Simulation summary

| Formula | Symmetry | Case | Theory | Result |
|---|---|---|---|---|
| m-HfO2 | - | Tc on Hf's site, charge +1, spin 1, about C1 symmetry, nucleus: Tc with 7 O at 1.93 to 2.15 Å, part of the defect and with the most spin | HSE06 | Voronoi spin population of the atom 1.611 electrons; atomic s spin population ρ$_s$ (PAW sphere) 0.007 electrons; p-orbital spin population in the atom's PAW sphere 0.009 electrons; N$_d$↑ − N$_d$↓ in the atom's PAW sphere 1.537 electrons; f-projected spin magnetization within the atom's PAW sphere 0.001 electrons |
| 4H-carborundum | P6$_3$mc, hexagonal | vanadium-for-Si substitution complexed with the F interstitial, 4H polytype, charge -2, spin 1, on the hexagonal site of Si, about Cs symmetry, nucleus: V with 1 F at 1.92 Å and 4 C at 2.03 to 2.09 Å, part of the defect and with the most spin | r2SCAN on HSE06 geometries | Voronoi spin population of the atom 1.796 electrons |